Simulation summary

[hybrid DFT (HSE06)] near-interface carbon interstitial in SiO₂/4H-SiC(11̄00), 1.1 Å into the amorphous SiO2 from interface 1, bonded to 1 C + 1 O at charge +2, bonded to 1 O + 2 Si at charge -2 (remark: one site in one model; includes a wider rearrangement of the stack; this method missed its lab check): vertical level above valence band of 4H-SiC (charge 0 to -1) = 3.50 eV, relaxation energy after the vertical transition (charge 0 to -1) = 0.95 eV, vertical level above valence band of 4H-SiC (charge -1 to 0) = 1.58 eV, relaxation energy after the vertical transition (charge -1 to 0) = 0.96 eV, mass-weighted displacement ΔQ between the charge states (0/-1) = 1.3 amu^½ Å